Calculations on hexagonal ScGa₂ (P6/mmm, hexagonal) with r2SCAN meta-GGA yield an electronic DOS at the Fermi energy of 0.37 per eV per atom.

With r2SCAN+rVV10, we obtain for monoclinic Ag₂ZnCl₅ (C2/c, monoclinic) an electronic DOS at the Fermi energy of 0.53 per eV per atom.

With r2SCAN meta-GGA, we obtain for orthorhombic Sc₃Ru₂Si₃ (Cmcm, orthorhombic) an electronic DOS at the Fermi energy of 0.36 per eV per atom.

With r2SCAN meta-GGA, we obtain for rhombohedral Sr₂Pt₂Zn₁₅ (R-3m, rhombohedral) an electronic DOS at the Fermi energy of 0.26 per eV per atom.

Calculations on monoclinic TiTeSe (P2₁/m, monoclinic) with r2SCAN+rVV10 yield an electronic DOS at the Fermi energy of 0.28 per eV per atom.

With r2SCAN meta-GGA, we obtain for SnV4Se8 (C2/m) an electronic DOS at the Fermi energy of 0.20 per eV per atom.

With r2SCAN meta-GGA, we obtain for AuCr4Se8 (F-43m) an electronic DOS at the Fermi energy of 0.46 per eV per atom.

With r2SCAN meta-GGA, we obtain for rhombohedral Na₆AgF₁₂ (R-3, rhombohedral) an electronic DOS at the Fermi energy of 0.13 per eV per atom.

With r2SCAN meta-GGA, we obtain for cubic Sr₂RuTaO₆ (Fm-3m, cubic) an electronic DOS at the Fermi energy of 0.32 per eV per atom.

Calculations on monoclinic La₂PdGa₂ (C2/m, monoclinic) with r2SCAN meta-GGA yield an electronic DOS at the Fermi energy of 0.34 per eV per atom.

Calculations on monoclinic PdPtIn (C2/m, monoclinic) with r2SCAN meta-GGA yield an electronic DOS at the Fermi energy of 0.29 per eV per atom.

Calculations on Sr2Pt2Zn3 (C2/m) with r2SCAN meta-GGA yield an electronic DOS at the Fermi energy of 0.40 per eV per atom.

With r2SCAN meta-GGA, we obtain for tetragonal Y₂ScIn₉ (P4/mmm, tetragonal) an electronic DOS at the Fermi energy of 0.47 per eV per atom.

With r2SCAN+rVV10, we obtain for monoclinic Ba₂Sn₂S₅ (C2/m, monoclinic) an electronic DOS at the Fermi energy of 0.045 per eV per atom.

With r2SCAN meta-GGA, we obtain for tetragonal Rh₃IrIn₄ (P4/mmm, tetragonal) an electronic DOS at the Fermi energy of 0.28 per eV per atom.

With r2SCAN meta-GGA, we obtain for tetragonal Sr₂CaPt₄Sb₃ (P-4m2, tetragonal) an electronic DOS at the Fermi energy of 0.45 per eV per atom.

Calculations on La2Pt4Ge3Si (P-4m2) with r2SCAN meta-GGA yield an electronic DOS at the Fermi energy of 0.52 per eV per atom.

With r2SCAN meta-GGA, we obtain for tetragonal Ti₄Mn₅Al (P4/mmm, tetragonal) an electronic DOS at the Fermi energy of 0.80 per eV per atom.

Calculations on tetragonal RuIrGa₂ (P4/mmm, tetragonal) with r2SCAN meta-GGA yield an electronic DOS at the Fermi energy of 0.26 per eV per atom.

Calculations on Y4GaSn3 (Pmm2) with r2SCAN meta-GGA yield an electronic DOS at the Fermi energy of 0.56 per eV per atom.

With r2SCAN meta-GGA, we obtain for cubic NiPdCuSn (F-43m, cubic) an electronic DOS at the Fermi energy of 0.44 per eV per atom.

With r2SCAN meta-GGA, we obtain for tetragonal SrCu₄SbP₂ (P4/mmm, tetragonal) an electronic DOS at the Fermi energy of 0.31 per eV per atom.

Calculations on tetragonal BaCuBi₂ (P4/nmm, tetragonal) with r2SCAN+rVV10 yield an electronic DOS at the Fermi energy of 0.51 per eV per atom.

Calculations on orthorhombic Mg₃ZnSn₃ (Cmmm, orthorhombic) with r2SCAN meta-GGA yield an electronic DOS at the Fermi energy of 0.37 per eV per atom.

Calculations on Hf6Co2N (P21/c) with r2SCAN meta-GGA yield an electronic DOS at the Fermi energy of 0.79 per eV per atom.

With r2SCAN meta-GGA, we obtain for La2Ir3ZnAs4 (P-4m2) an electronic DOS at the Fermi energy of 0.38 per eV per atom.

With r2SCAN meta-GGA, we obtain for tetragonal Au₃Cd (I4/mmm, tetragonal) an electronic DOS at the Fermi energy of 0.24 per eV per atom.

With r2SCAN meta-GGA, we obtain for orthorhombic PdSi₂P₃ (Imm2, orthorhombic) an electronic DOS at the Fermi energy of 0.12 per eV per atom.

With r2SCAN meta-GGA, we obtain for tetragonal ZrNiRh₂ (P4/mmm, tetragonal) an electronic DOS at the Fermi energy of 0.69 per eV per atom.

Calculations on Co2Ni4Ga2C (P4/mmm) with r2SCAN meta-GGA yield an electronic DOS at the Fermi energy of 0.23 per eV per atom.

Calculations on monoclinic Ti₄IrIn (C2/m, monoclinic) with r2SCAN meta-GGA yield an electronic DOS at the Fermi energy of 0.61 per eV per atom.

With r2SCAN+rVV10, we obtain for tetragonal PaOTe (P4/nmm, tetragonal) an electronic DOS at the Fermi energy of 0.47 per eV per atom.